DFT results

4H-SiC (space group P63mc), Mn on Si's site, 4H polytype, charge -2, spin 5/2, on the hexagonal site of Si, about C3v symmetry, nucleus: C with 4 Si at 1.88 to 1.90 Å, 3.61 Å from the atom with the most spin, mean of 3 alike by r²SCAN on HSE06 geometries (remark: in a test radical the isotropic part was over 25% off the all-electron value) → A_iso(¹³C) 0.59 MHz, b(¹³C) (where A∥ = a + 2b) 0.37 MHz